DFT results

[PBEsol on HSE06 geometries] monoclinic Ga2O3, substitutional Na impurity at the Ga site, charge -1, spin 1/2, on the Ga site with 6 O at a mean 2.00 Å, about C1 symmetry, nucleus: Na with 6 O at 2.11 to 2.28 Å, part of the defect, 2.28 Å from the atom with the most spin: quadrupole coupling eQVzz/h of ²³Na = 2.94 MHz, net spin on the atom (in its Voronoi cell) = 0.001 electrons
[DD-PBE0 on HSE06 geometries] wurtzite GaN (P63mc), Na on Ga's site, charge -1, spin 1/2, about Cs symmetry, nucleus: Na with 4 N at 2.19 to 2.26 Å, part of the defect, 2.26 Å from the atom with the most spin: quadrupole coupling eQVzz/h of ²³Na = 5.97 MHz, net spin on the atom (in its Voronoi cell) = 0.023 electrons